formula  symmetry  case  method  remark  result
Fe₁₁Si  C2/m  Os_Fe center (site 1 of 5), sublattice concentration 1/33  optPBE-vdW  doubtful: it includes the strain energy of another functional's geometry  substitution energy 0.77 eV
CdCN₂  I4̄2d  -  HSE  -  theoretical smallest direct gap 4.206 eV
ThCd₂  P6/mmm  (112̄0) surface, film thickness 5.0 Å  r²SCAN  doubtful  density of states within about 0.2 eV of the Fermi level 1.081 states/eV per atom
LuIn₅C₃At₆  P31m  -  PET-MAD-S 1.6 (machine-learned potential)  doubtful: it includes the strain energy of another functional's geometry  energy of mixing from Lu2CAt2 and In2CAt2 in the P-3m1 structure -9.110 meV/atom
W3Mo  I4/mmm  (100) surface, 4.5 Å film  HSE12s  doubtful  density of states within about 0.2 eV of the Fermi level 0.728 states/eV per atom
Co3Al  Fm-3m  -  WC  -  net magnetic moment 0.98 μB/atom
Sr3PtIn3Sn2  P31m  -  r2SCAN-L  -  density of states within about 0.4 eV of the Fermi level 0.408 states/eV per atom
Sc2Mn3Al  R-3m  Lu substituting for Sc, 1 in 8  HSE  -  substitution energy 0.51 eV